Crystal; Theory; Remark; Result
step in which adsorbed Ir(CH2CHCH2)2 and adsorbed O react to give adsorbed Ir(CH2CHCH2)(CH2CCH2) and adsorbed OH on Ir(111); rev-vdW-DF2; -; "ν_imag of the transition state (magnitude, slab frozen) 1409 cm-1; Bader charge on the adsorbate in the transition state (net) -0.69 e"
RuH(PF3)4(a) → Ru(PF3)4(a) + H(a) on the Ru(0001) facet; rev-vdW-DF2; -; "ν_imag of the transition state (magnitude, slab frozen) 414 cm-1; ZPE difference between transition state and initial state -0.02 eV"
step TiI4* + SiCl3* → TiI3* + SiCl3I* on the Si-terminated (021) facet of C49-TiSi2 (axes a < c < b); rev-vdW-DF2; "the surface itself rearranges; the barrier may be too low, as DFT didn't follow the whole path"; "ν_imag of the transition state (magnitude, slab frozen) 38 cm-1; Bader charge on the adsorbate in the transition state (net) -0.34 e"